Simulation summary

r2SCAN+rVV10 run on Rb2OSeCl4 (Cmcm, No. 63) finished: Cl 3p orbital occupancy per atom = 5.5, chlorine 3p band centre (filled states only, valence band top at zero) = -1.12 eV
r2SCAN run on Ni6MgGe6 (P6/mmm, No. 191) finished: spectral reflectance R(λ) at 450 nm = 40 %, spectral reflectance R(λ) at 550 nm = 53 %, spectral reflectance R(λ) at 633 nm = 55 %, spectral reflectance R(λ) at 650 nm = 55 %
r2SCAN run on Ga2Ti5C3 (R-3m, No. 166) finished: Ti-3d N(E_F) per eV per Ti atom = 0.48, Ga-4s N(E_F) per eV per Ga atom = 0.025, Ga-4p N(E_F) per eV per Ga atom = 0.14, C-2p N(E_F) per eV per C atom = 0.031
r2SCAN run on PdNi2Si2 (P4/mbm, No. 127) finished: theoretical band gap E_g = 0.00 eV